DFT results

CaZn2O3 in Immm by DFT (LDA) => mean atomic volume 11.0 Å³/atom
WMo2S2Se4 in Cm, -1.2% uniaxial strain along [010] by rVV10 => mean atomic volume 20.3 Å³/atom
TaNb2Si2 in P4/mbm by HISS => mean atomic volume 15.5 Å³/atom
W3MoC4 in P-6m2 by DFT-PBEsol => mean atomic volume 10.3 Å³/atom